Computed values

According to r²SCAN, KRb2BiF6 (R3) has a theoretical Eg of 5.29 eV.
At the PBEsol+DMFT level, AuNiTe (F-43m) (in the NiCuTe lattice) shows a theoretical Eg of 0.00 eV.